DFT results

Q: What does r²SCAN+rVV10 give for atomic N adsorbed on bare rutile TiO2(110) (coverage 0.87 per nm²) (remark: at best metastable, as a reacted form is lower in r2SCAN+rVV10)?
A: The shortest N-Ti bond length between adsorbate and surface is 2.10 Å and the shortest N-O bond length between adsorbate and surface is 1.38 Å.

Task: estimate the rev-vdW-DF2 result for NH2N adsorbed on TiN(100) exposing both N and Ti atoms.
Answer: minimum adsorbate–surface N–Ti distance 1.79 Å, nitrogen–nitrogen bond length in the adsorbate 1.43 Å and adsorbate N–H bond length 1.03 Å

Q: What does optB88-vdW give for HfCp(NMe2)3 adsorbed on bare C54-TiSi2(001) (coverage 0.64 per nm², intact) (remark: partly dissociated, with a bond stretched by over 18%; the thin slab distorts; the surface is metastable, as it has a lower form)?
A: The shortest N-Ti bond length between adsorbate and surface is 2.20 Å.